crystal, symmetry, functional, result
BaCuIn3, "I4mm, No. 107", DFT-r2SCAN, Cu quadrupolar coupling magnitude 3.48 MHz; position of the highest-frequency peak in the copper NQR spectrum 1.74 MHz
PbAuO2, P-1, DFT-r2SCAN, average electron effective mass 0.45 m₀
Ca2Cu2US5, "C2/m, No. 12", DFT-r2SCAN, hole eff. mass (b direction) 1.1 m₀
Hf2CoRu5B2, "P4/mbm, No. 127", DFT-r2SCAN, E_form -0.6 eV/atom
Rb2PbHgCl6, "R-3, No. 148", r2SCAN+rVV10, first-neighbor distance r(Hg–Cl) 2.66 Å; first-neighbor distance r(Pb–Cl) 2.83 Å; first-neighbor distance r(Rb–Cl) 3.27 Å
Ni3VS4, "P-43m, No. 215", DFT-r2SCAN, "intraband plasma frequency 1.29 eV; vF,rms 2.06 ×10⁵ m/s; resistivity–mean free path product (ρλ) 66.9 ×10⁻¹⁶ Ω m²; degree of transport spin polarisation -77 %"
Cu13Fe2Ge2S16, P-43m, DFT-r2SCAN, Cu 3d PDOS per atom integrated over occupied states 9.6; centroid of the occupied Cu 3d PDOS (EF = 0) -2.37 eV; Fe 3d PDOS per atom integrated over occupied states 6.2; centroid of the occupied Fe 3d PDOS (EF = 0) -3.83 eV; Ge 4s PDOS per atom integrated over occupied states 1.3; centroid of the occupied Ge 4s PDOS (EF = 0) -10.55 eV
Fr2Pd3US6, "Fmmm, No. 69", r2SCAN+rVV10, site-resolved magnetic moment (U) 1.80 Bohr magnetons
Sr5Pd6P6, Pmma, DFT-r2SCAN, ⟨V_Bader⟩(Sr) 17.9 Å³; ⟨V_Bader⟩(Pd) 21.5 Å³; ⟨V_Bader⟩(P) 21.9 Å³
C10H15N3OS, "P-1, No. 2", r2SCAN+rVV10, bandgap pressure coefficient αP -94.3 meV/GPa; calculated bandgap volume deformation potential αV 1.08 eV; calculated derivative of the smallest direct gap with respect to ln V 0.48 eV; bulk modulus 11.4 GPa
Rb2GeSe3, "P-1, No. 2", r2SCAN+rVV10, hull distance 0.0 meV/atom; cohesive energy per atom 3.33 eV/atom; density 3.97 g/cm3
YNbON2, Pmc21, DFT-r2SCAN, mh* (∥ c) 1.6 m₀; hole effective mass along the a axis 2.0 m₀; hole eff. mass (b direction) 6.2 m₀
ZnIn2Se3S, P1, r2SCAN+rVV10, E_form -0.8 eV/atom
ScHfIr6, P4/mmm, DFT-r2SCAN, L* (CIELAB colour) 81; CIE a* -3; b* 13; chroma in the CIE L*a*b* colour space 13
Ca2Au4Al3Ge, "P-4m2, No. 115", DFT-r2SCAN, Au 5d PDOS per atom integrated over occupied states 9.6; centroid of the occupied Au 5d PDOS (EF = 0) -5.54 eV; Al 3p PDOS per atom integrated over occupied states 2.6; centroid of the occupied Al 3p PDOS (EF = 0) -3.30 eV; Ge 4s PDOS per atom integrated over occupied states 1.6; centroid of the occupied Ge 4s PDOS (EF = 0) -8.80 eV
LaMgCu4Al2, "R-3m, No. 166", DFT-r2SCAN, Mg quadrupolar coupling magnitude 4.68 MHz; position of the highest-frequency peak in the magnesium NQR spectrum 1.40 MHz; electric field gradient Vzz at Al 2.75 ×10²¹ V/m²; asymmetry parameter η of the Al EFG tensor 0.00; Al quadrupolar coupling magnitude 9.76 MHz; position of the highest-frequency peak in the aluminum NQR spectrum 2.93 MHz
Ba2Ca2OSe2F2, "I4/mmm, No. 139", r2SCAN shifted to the HSE06 gap, long-wavelength refractive index 1.99; high-frequency dielectric constant ε∞ 3.95; optical constant n at 589 nm 2.05; long-wavelength Δn 0.040; birefringence at 589 nm 0.045; νd 23
Na2Pb3USe6, "C2/m, No. 12", r2SCAN+rVV10, mean atomic volume 27 Å³/atom
Hf3Zr2Rh2, C2/m, DFT-r2SCAN, first-neighbor distance r(Hf–Rh) 2.65 Å; first-neighbor distance r(Zr–Rh) 2.81 Å
Sc2Pt4GaGe, "Amm2, No. 38", DFT-r2SCAN, partial DOS of Sc 3d states at EF per eV and Sc atom 0.35; partial DOS of Pt 5d states at EF per eV and Pt atom 0.14; partial DOS of Ga 4s states at EF per eV and Ga atom 0.029; partial DOS of Ga 4p states at EF per eV and Ga atom 0.33; partial DOS of Ge 4s states at EF per eV and Ge atom 0.028; partial DOS of Ge 4p states at EF per eV and Ge atom 0.25
CaRu4P3, "P4/mmm, No. 123", DFT-r2SCAN, interband ε2 at 0.5 eV 75; interband ε2 at 0.75 eV 47; interband ε2 at 1 eV 28; interband ε2 at 1.25 eV 19; interband ε2 at 1.5 eV 16; interband ε2 at 2 eV 10
La3CuO, "Cmcm, No. 63", DFT-r2SCAN, first-neighbor distance r(La–O) 2.60 Å; first-neighbor distance r(La–Cu) 3.05 Å
Sc5IrPd4, "P4/mmm, No. 123", DFT-r2SCAN, Sc 3d PDOS per atom integrated over occupied states 1.8; centroid of the occupied Sc 3d PDOS (EF = 0) -2.64 eV; Ir 5d PDOS per atom integrated over occupied states 8.1; centroid of the occupied Ir 5d PDOS (EF = 0) -3.17 eV; Pd 4d PDOS per atom integrated over occupied states 9.3; centroid of the occupied Pd 4d PDOS (EF = 0) -3.73 eV
TiV5C4, "C2/m, No. 12", DFT-r2SCAN, elastic shear modulus 114 GPa; E-modulus 293 GPa; Poisson ratio (ν) 0.29; density 5.55 g/cm3; bulk modulus 231 GPa; universal anisotropy index A^U 1.1
Mg6GaSn5, "P2/m, No. 10", DFT-r2SCAN, "intraband plasma frequency 8.46 eV; vF,rms 12.8 ×10⁵ m/s; resistivity–mean free path product (ρλ) 9.26 ×10⁻¹⁶ Ω m²; lowest free-carrier plasma energy 7.45 eV; largest principal value of ωp 9.48 eV; ρ × λ (best axis) 7.87 ×10⁻¹⁶ Ω m²"
Zr2Ta3Ru, "P63/mmc, No. 194", DFT-r2SCAN, optical reflectivity R at 450 nm 51 %; optical reflectivity R at 550 nm 61 %; optical reflectivity R at 633 nm 65 %; optical reflectivity R at 650 nm 65 %
BaPtCuSb2, "P4/nmm, No. 129", DFT-r2SCAN, elastic shear modulus 32.7 GPa; E-modulus 85.8 GPa; Poisson ratio (ν) 0.31; density 8.81 g/cm3; bulk modulus 76.5 GPa; universal anisotropy index A^U 0.02
K3Os(SO2)(CN)4·H2O, "P-1, No. 2", r2SCAN + spin-orbit coupling, energy separation of the spin-split valence bands 0.00 meV; spin-splitting coefficient αVB 0.00 eV Å; energy separation of the spin-split conduction bands 0.00 meV; spin-splitting coefficient α for conduction electrons 0.00 eV Å
LaMnRuGe2, I-4m2, DFT-r2SCAN, average Bader charge of La 1.51 e; average Bader charge of Mn 0.52 e; average Bader charge of Ru -0.66 e; average Bader charge of Ge -0.68 e
RbK5O3, "C2/m, No. 12", r2SCAN+rVV10 shifted to the HSE06 gap, long-wavelength refractive index 1.72; high-frequency dielectric constant ε∞ 2.97; optical constant n at 589 nm 1.98; long-wavelength Δn 0.081; birefringence at 589 nm 0.233; direct-transition absorption onset at α = 1 × 10⁴ cm⁻¹ 2.02 eV
BaNi2Sn2, C2/m, DFT-r2SCAN, unscreened free-electron (Drude) plasma energy 3.91 eV; lowest unscreened intraband plasma energy over electric-field directions 3.39 eV; lowest plasmon frequency 11.27 eV; plasmonic quality factor −ε1/ε2 at 633 nm 0.36; solar absorptance αs (opaque) 46 %; daylight transmittance of a 10 nm film 44 %
CuNiPdO4, "Imma, No. 74", r2SCAN+U, calculated energy gap 0.0 eV